r2SCAN+SOC predicts that the (11-20) surface plane of Al3Pd4Ti in #166 (8.7 Å slab) (remark: doubtful: it includes the strain energy of another functional's geometry) has a surface energy of 1.42 J/m2.

SevenNet-0 (machine-learned potential) gives the (10-11) surface of Pt2PdGe4 in R-3m (10.2 Å film) a surface energy of 0.43 J/m2.